compound; symmetry; case; functional; remark; result
β-Si3N4(0001) surface with 6.0 NH2 and 6.0 NH groups per nm²; -; "C atom (in C9H24HfN3; bonded to 3 H and C; one of 3 alike) of the adsorbed product of the step N-H* + Hf(NEtMe)4 → N-Hf(NEtMe)3* + HNEtMe, coverage 0.67 × 10¹⁴ cm⁻²"; r2SCAN on r2SCAN+rVV10 geometries; the product may have lower forms; "initial-state Bader charge of C (no core hole) -0.07 e; Bader charge of C with the core hole (hole charge included) -1.09 e; extra electrons in the adsorbate's Bader volumes with the core hole relative to the ground state (overestimate of charge transfer) 0.08; difference between the highest and lowest initial-state C 1s shifts of like atoms 0.16 eV"
OH-terminated α-cristobalite SiO2(101) bearing 4.9 single Si–OH groups per square nanometer; -; "C atom (in a molecule with no bond to the surface; bonded to 3 H and Si; one of 3 alike) of intact adsorbed SiMe3(OMe), coverage 0.61 × 10¹⁴ cm⁻²"; r2SCAN on r2SCAN+rVV10 geometries; -; "initial-state Bader charge of C (no core hole) -0.79 e; Bader charge of C with the core hole (hole charge included) -1.41 e; extra electrons in the adsorbate's Bader volumes with the core hole relative to the ground state (overestimate of charge transfer) 0.04; difference between the highest and lowest initial-state C 1s shifts of like atoms 0.19 eV"
amorphous Al2O3 with 7.2 OH per nm²; -; "C atom (in CHO2; bonded to H and 2 O) of reacted HCOOH (split into CHO2 (on Al) and H (on O)), coverage 0.90 per nm²"; r2SCAN on r2SCAN+rVV10 geometries; "one small patch, and a learned potential made the glass; the surface is metastable, as it has a lower form; other products may be lower"; initial-state Bader charge of C (no core hole) 1.73 e
clean Si(100)-p(2×2) surface with asymmetric dimers; -; "C atom (in C6H18N3Sn; bonded to 3 H and N; one of 6 alike) of reacted Sn(NMe2)4 (split into C6H18N3Sn (on Si) and C2H6N (on Si)), coverage 0.85 × 10¹⁴ cm⁻²"; r2SCAN on r2SCAN+rVV10 geometries; other products may be lower; "initial-state Bader charge of C (no core hole) 0.36 e; Bader charge of C with the core hole (hole charge included) -0.81 e; extra electrons in the adsorbate's Bader volumes with the core hole relative to the ground state (overestimate of charge transfer) 0.16; difference between the highest and lowest initial-state C 1s shifts of like atoms 0.49 eV"
Mo(110)-(2×1) with 0.5 ML of O in threefold hollow sites; -; "C atom (in C2F3O2; bonded to 2 O and C) of reacted CF3COOH (split into C2F3O2 (on Mo) and H (on Mo)), coverage 0.89 × 10¹⁴ cm⁻²"; r2SCAN on r2SCAN+rVV10 geometries; other products may be lower; "initial-state Bader charge of C (no core hole) 1.69 e; Bader charge of C with the core hole (hole charge included) 0.48 e; extra electrons in the adsorbate's Bader volumes with the core hole relative to the ground state (overestimate of charge transfer) 0.88"
4H-SiC; -; substitutional Zn on the Si site, 4H polytype, -2 charge state, Si site with 4 C neighbors at 1.89–1.90 Å; r²SCAN; -; "average net Bader charge of 4 carbon atoms at a distance of 2.0 Å from the defect centre -2.62 e; average net Bader charge of 11 silicon atoms at a distance of 3.1 Å from the defect centre 2.78 e"
bare amorphous InGaZnO4; -; "C atom (in C2H5O; bonded to 2 H, O and C) of reacted Si(OEt)4 (split into C6H15O3Si (on O and Zn) and C2H5O (on Zn)), coverage 0.86 per nm²"; r2SCAN on r2SCAN+rVV10 geometries; "one small patch, and a learned potential made the glass; other products may be lower"; "initial-state Bader charge of C (no core hole) 0.64 e; Bader charge of C with the core hole (hole charge included) -0.57 e; extra electrons in the adsorbate's Bader volumes with the core hole relative to the ground state (overestimate of charge transfer) 0.17"
Ru(0001), with a quarter layer of O in hcp hollows (2×2); -; "C atom (in C2H5; bonded to 2 H and C, and to 2 Ru of the surface) of reacted RuCpEt(CO)2 (split into C7H5O2Ru (on Ru) and C2H5 (on Ru)), coverage 0.99 per nm²"; r2SCAN on r2SCAN+rVV10 geometries; other products may be lower; "initial-state Bader charge of C (no core hole) -0.22 e; Bader charge of C with the core hole (hole charge included) -1.08 e; extra electrons in the adsorbate's Bader volumes with the core hole relative to the ground state (overestimate of charge transfer) 0.78"
monoclinic ZrO2; #14; defect pair of substitutional C on the O site and a H interstitial defect, charge -1, on the O site with 4 Zr at 2.15 to 2.27 Å, atom: C with 1 H at 1.10 Å, 4 Zr at 2.19 to 2.26 Å and 5 O at 2.67 to 2.80 Å, part of the defect; r²SCAN; -; ground-state partial charge on carbon from Bader analysis -1.49 e
adsorbate-free Cu(111); -; "C atom (bonded to O and 2 C, and to Cu of the surface; C-O 1.31 Å, C-C 1.40 to 1.53 Å, C-surface Cu 2.36 Å) of intact adsorbed hexafluoroacetylacetone (enol), coverage 1.14 × 10¹⁴ cm⁻²"; r2SCAN on r2SCAN+rVV10 geometries; -; "initial-state Bader charge of C (no core hole) 0.66 e; Bader charge of C with the core hole (hole charge included) -0.48 e; extra electrons in the adsorbate's Bader volumes with the core hole relative to the ground state (overestimate of charge transfer) 0.79"
adsorbate-free Ir(111); -; "C atom (bonded to 3 H and C; C-C 1.52 Å; 3.0 Å above the adsorbate-free surface's top heavy atom) of intact adsorbed AlEt3, coverage 0.98 × 10¹⁴ cm⁻²"; r2SCAN on r2SCAN+rVV10 geometries; partly dissociated, with a bond stretched by over 18%; "initial-state Bader charge of C (no core hole) 0.03 e; Bader charge of C with the core hole (hole charge included) -1.11 e; extra electrons in the adsorbate's Bader volumes with the core hole relative to the ground state (overestimate of charge transfer) 0.52"
gaseous tert-butylhydrazine (tBuNHNH2); -; C atom (bonded to N and 3 C), isolated molecule; r2SCAN on r2SCAN+rVV10 geometries; -; "initial-state Bader charge of C (no core hole) 0.43 e; Bader charge of C with the core hole (hole charge included) -0.71 e"